Calculated properties

According to PBE, Nb4MnSi (space group P4/mcc, #124) has a maximum local spin moment of 1.250 Bohr magnetons.

At the PBEsol level, LuHg (space group Pm-3m, #221) (on the lattice of LuAu) shows a N(E) within ~0.2 eV of EF of 0.749 states/eV per atom and an average Fermi velocity of 4.814 10⁵ m/s.

According to rVV10, TiGeSe4 (space group P2/m, #10) (remark: without LO-TO splitting) has an ω_max(Γ) of 262 cm^-1.

At the PBE+D3(BJ) level, ordered W0.5Mo0.5PCl (space group P-6m2, #187) shows a cell parameter a of 3.008 angstrom, a c-axis length of 12.85 angstrom, a ρ of 6.805 g/cm3 and a ⟨dNN⟩ of 2.496 angstrom.

According to SevenNet-0 (machine-learned potential), anti-Ruddlesden-Popper Sr4Sb2O (space group I4/mmm, #139) has a polycrystalline shear modulus in the Voigt-Reuss-Hill approximation of 15.79 GPa, an aggregate Young's modulus Y (VRH) of 41.90 GPa, a c11 of 75.53 GPa, a c12 of 24.10 GPa, a c13 of 25.26 GPa and a c33 of 63.48 GPa.

At the PBE level, L12 PtNi3 shows a volume per atom of 12.2 Å^3/atom.

According to r2SCAN+D3(BJ), zinc-blende cadmium telluride (+0.75% biaxial strain in the (001) plane) has a computed minimum direct energy gap of 1.178 eV. Measurements on unstrained CdTe (zincblende, F-43m) find a band gap of 1.56 eV (300 K).

At the PBE level, CdZnO2 (space group P3m1) (remark: doubtful: so small a gap may close between the k-points) shows a computed energy gap of 0.03 eV.

According to PET-OMAD-S (machine-learned potential), YNbB4 (space group Pmmm, #47) has a polycrystalline shear modulus in the Voigt-Reuss-Hill approximation of 183.5 GPa, an aggregate Young's modulus Y (VRH) of 424.8 GPa, an isotropic Poisson ratio (VRH) of 0.158, a longitudinal wave velocity of the polycrystalline aggregate of 8.624 km/s, a polycrystalline shear wave velocity of 5.499 km/s and a Debye characteristic temperature from elastic data of 828.0 K.

According to rigid-ion Morse (force field), ordered Mg0.5Zn0.5SnO3 (space group R3, #146) has a polycrystalline shear modulus in the Voigt-Reuss-Hill approximation of 64.32 GPa, an aggregate Young's modulus Y (VRH) of 168.7 GPa, a c11 of 288.2 GPa, a c12 of 115.1 GPa, a c13 of 81.45 GPa and a c33 of 228.0 GPa.

According to r2SCAN, Cu3NbTe2S2 (space group Cmm2, #35) (on the lattice of Cu3NbSe2S2) (remark: doubtful) has an effective mass of electrons of 0.95 m0.

At the PBE level, AgZn2InSe4 (space group I-42m, #121) (at 0.5 GPa) shows a harmonic mean of the directional hole effective masses of 0.134 m0.

According to PET-MAD-S 1.6 (machine-learned potential), WAs (space group P63mc) (remark: doubtful: the cell is unstable against strain in DFT) has a c11 of 150.1 GPa, a c12 of 159.6 GPa, a c13 of 42.00 GPa, a c33 of 631.5 GPa and a c44 of 33.00 GPa.

According to GW (G0W0@PBEsol), AlBN2 (space group P-6m2, #187) has a computed minimum direct energy gap of 4.002 eV.

At the PBE level, silver arsenide (space group Pm-3m, #221) shows a bulk elastic modulus of 87 GPa.

At the SevenNet-l3i5 (machine-learned potential) level, Ge2Sc2STe4 (space group Cm, #8) (remark: without LO-TO splitting) shows an ω_max(Γ) of 256 cm^-1.

According to GFN1-xTB (tight binding), WTiSSe3 (space group P3m1, #156) has a N(E) within ~0.2 eV of EF of 0.275 states/eV per atom.

At the HSE06 level, WSTe (space group P-6m2, #187) (P3m1 order with 30% unlike pairs) (remark: doubtful: it includes the strain energy of another functional's geometry) shows an energy difference ΔE with respect to the P-3m1 arrangement having 10% dissimilar-atom pairs of 11.03 meV atom⁻¹.

At the r2SCAN+rVV10 level, α-nickel(II) sulfide (space group P6_3/mmc, #194) shows an enthalpy of formation of -0.44 eV/atom. As measured, NiS (P63/mmc) has a formation enthalpy of -92.8 kJ/mol (NiAs type, 298 K).

At the PBEsol level, YVAl6 (space group Cmcm, #63) (Amm2 order with 100% unlike pairs) shows a volume per atom of 16.6 Å^3/atom.

At the PBE level, MnVO4 (space group Cmmm, #65) shows a longest V–X distance (X = first-shell neighbor) of 1.920 angstrom.

According to PBE, tantalum phosphide (space group P-6m2, #187) (+2.4% biaxial strain in the (0001) plane) has a cell parameter a of 3.401 angstrom, a c-axis length of 3.281 angstrom, a ρ of 10.71 g/cm3, a ⟨dNN⟩ of 2.559 angstrom, a shortest bond length from P to its first coordination sphere of 2.559 angstrom and a longest P–X distance (X = first-shell neighbor) of 2.559 angstrom. In the lab, unstrained TaP (I41md) shows a density of 11.1 g/cm³ (given as specific gravity).

According to PBE, SiGe (space group Iba2) (+3.6% biaxial strain in the (001) plane) has a computed energy gap of 0.00 eV. Experimentally, Si0.5Ge0.5 (alloy, amorphous) has an optical gap of 1.45 eV (film, hydrogenated a-Si,Ge:H, about 50 at.% Ge, glow discharge, Tauc plot).

According to PET-OMat-S (machine-learned potential), ZrGeSi (space group C2/c, #15) (-2.4% uniaxial strain along [001]) has a volume per atom of 17.4 Å^3/atom.

At the GFN1-xTB (tight binding) level, TaW6 (space group I4/mmm, #139) shows a minimum optical phonon frequency ω_min at the Γ point (imaginary modes negative) of 90.13 cm^-1.

According to GFN1-xTB (tight binding), platinum disulfide (space group P-3m1, #164) (+1.6% biaxial strain in the (0001) plane, other dimensions held) has an elastic strain energy of 4.384 meV atom⁻¹ and a mean in-plane stress (negative in compression) of 2.697 GPa.

According to PBEsol+U, Ta3VO10 (space group Amm2, #38) (remark: doubtful: the cell's symmetry or starting geometry may have kept it from a lower structure) has a computed minimum direct energy gap of 2.067 eV.

According to PBEsol, BaAlSiH (space group P3m1, #156) (+3% biaxial strain in the (10-10) plane, other dimensions held) has an elastic strain energy of 12.74 meV atom⁻¹ and a mean in-plane stress (negative in compression) of 3.314 GPa.

At the PBEsol level, a sheet of ZrAsBr (+4% biaxial strain in its plane) (remark: doubtful) shows an ionization energy of 6.42 eV.

At the GFN1-xTB (tight binding) level, rock-salt silver bromide shows a bulk elastic modulus of 55 GPa. Experiment gives it a bulk modulus of 40.5 GPa.

At the PBE+SOC level, ordered NaTa0.5Nb0.5O3 (space group R-3, #148) shows a computed energy gap of 2.17 eV.

At the PBE level, ScBiO2Te (space group I4mm, #107) (on the lattice of ScBiO2Se) (remark: without LO-TO splitting) shows an ω_max(Γ) of 504 cm^-1.